Ti6TaIn (R-3m)
functional: r2SCAN
formation energy: -0.06 eV per atom

trigonal LiCoS₂ (P3̄m1, trigonal)
functional: r2SCAN
formation energy: -0.89 eV per atom

trigonal Ba₆Ir₂Ag (P3̄1m, trigonal)
functional: r2SCAN
formation energy: -0.21 eV per atom

Ti6PdBi2 (P-62m)
functional: r2SCAN
formation energy: -0.23 eV per atom